When Fe<sub>3</sub>ZnC [R-3m] is calculated with r2SCAN with spin–orbit coupling, the m<sub>orb</sub>(Fe) for M ∥ c is 0.055 μ_B, the m<sub>orb</sub>(Zn) for M ∥ c is -0.002 μ_B, the Fe orbital magnetic moment (spin quantization axis along a) is 0.043 μ_B and the Zn orbital magnetic moment (spin quantization axis along a) is 0.001 μ_B.

When ZnVP<sub>2</sub>O<sub>7</sub> [P-1] is calculated with r2SCAN with spin–orbit coupling, the orbital moment μ<sub>L</sub> of V for spins parallel to [−0.08 1 −0.67] is -0.029 μ_B and the orbital moment μ<sub>L</sub> of V for spins parallel to [1 0.04 0.32] is -0.026 μ_B.

When KGdP4O12 [C2/c] is calculated with r2SCAN with spin–orbit coupling, the orbital moment μ<sub>L</sub> of Gd for spins parallel to [1 0 0.10] is 0.014 μ_B and the orbital moment μ<sub>L</sub> of Gd for spins parallel to [0.32 0 1] is 0.013 μ_B.

We ran r2SCAN with spin–orbit coupling on TiFeCo<sub>2</sub>Ir<sub>2</sub>Al<sub>2</sub> [P-4m2] and found that its m<sub>orb</sub>(Ti) for M ∥ c is -0.011 μ_B, its m<sub>orb</sub>(Fe) for M ∥ c is 0.083 μ_B, its m<sub>orb</sub>(Co) for M ∥ c is 0.024 μ_B, its m<sub>orb</sub>(Ir) for M ∥ c is 0.018 μ_B, its Ti orbital magnetic moment (spin quantization axis along a) is -0.017 μ_B and its Fe orbital magnetic moment (spin quantization axis along a) is 0.087 μ_B.

When YFe4Zn8 [I4/mmm] is calculated with r2SCAN with spin–orbit coupling, the m<sub>orb</sub>(Fe) for M ∥ c is 0.055 μ_B and the Fe orbital magnetic moment (spin quantization axis along a) is 0.057 μ_B.

We ran r2SCAN with spin–orbit coupling on TiVCrMn [P4mm] and found that its m<sub>orb</sub>(Cr) for M ∥ c is -0.009 μ_B and its m<sub>orb</sub>(Mn) for M ∥ c is 0.010 μ_B.

We ran r2SCAN with spin–orbit coupling on NbNi<sub>14</sub>Sn [P4/mmm] and found that its Nb orbital magnetic moment (spin quantization axis along a) is -0.005 μ_B.

We ran r2SCAN with spin–orbit coupling on V<sub>2</sub>MoRh [P4/mmm] and found that its m<sub>orb</sub>(Rh) for M ∥ c is 0.002 μ_B and its Rh orbital magnetic moment (spin quantization axis along a) is 0.001 μ_B.

We ran r2SCAN with spin–orbit coupling on NbMnCoIr [Pmmm] and found that its orbital magnetic moment of iridium with spins along the b axis is 0.016 μ_B.

When Fe<sub>8</sub>Co<sub>2</sub>Rh [C2/m] is calculated with r2SCAN with spin–orbit coupling, the orbital magnetic moment of rhodium with spins along the b axis is 0.059 μ_B, the orbital moment μ<sub>L</sub> of Co for spins parallel to [0.81 0 1] is 0.072 μ_B and the orbital moment μ<sub>L</sub> of Rh for spins parallel to [0.81 0 1] is 0.053 μ_B.

When V<sub>2</sub>CuSb<sub>3</sub> [P-4m2] is calculated with r2SCAN with spin–orbit coupling, the m<sub>orb</sub>(V) for M ∥ c is -0.002 μ_B and the V orbital magnetic moment (spin quantization axis along a) is -0.013 μ_B.

When LaZrNi<sub>10</sub> [Pmmm] is calculated with r2SCAN with spin–orbit coupling, the m<sub>orb</sub>(La) for M ∥ c is -0.006 μ_B and the m<sub>orb</sub>(Zr) for M ∥ c is -0.007 μ_B.